{"formula": "tetragonal Be₂Zn₂STe₃", "sg": "P4̄m2, tetragonal", "case": "indium incorporated on the beryllium sublattice (InBe), 1 of 8 replaced", "xc": "BEEF-vdW", "remark": "doubtful", "total magnetic moment per cell [μ_B]": 0.104, "maximum atom-resolved spin moment [μ_B]": 0.027}
{"formula": "orthorhombic In₃Ga₂Al₃As₈", "sg": "P222, orthorhombic", "case": "cadmium incorporated on the indium sublattice (CdIn) (site 2 of 3), 1 of 6 replaced", "xc": "HSE", "remark": "doubtful", "total magnetic moment per cell [μ_B]": 1}
{"formula": "rhombohedral Al₃B₂N₅", "sg": "R3m, rhombohedral", "case": "neutral vacancy on the nitrogen sublattice (VN) (site 2 of 5), 40-atom simulation cell", "xc": "r²SCAN+rVV10", "remark": "doubtful", "total magnetic moment per cell [μ_B]": 0.125, "maximum atom-resolved spin moment [μ_B]": 0.012}
{"formula": "YHBrI", "case": "neutral vacancy on the bromine sublattice (VBr) in a sheet, 36-atom simulation cell", "xc": "r²SCAN+rVV10", "total magnetic moment per cell [μ_B]": 1}